Computed values

Calculations on the initial uptake of MoO2Cl2 after the inhibitor butanal (100 Pa; a full layer wherever it stays) on clean Mo(110) vs. amorphous HfO2 with 6.7 OH/nm² (p_precursor = 10 Pa) with transition-state theory on rev-vdW-DF2//r2SCAN+rVV10 (no better than guessing on published processes) (remark: this method missed its lab check on sticking probabilities; first steps on ideal surfaces, not a film's selectivity; one patch of a glass that a learned potential made; this approach missed its lab check on selectivity; uptake on HfO2 is rough; uptake on Mo(110) is rough) yield a log10 of the uptake rate on Mo(110) over that on HfO2 (250 °C) of -13.5 and a log10 of the uptake rate on Mo(110) over that on HfO2 (400 °C) of -11.6.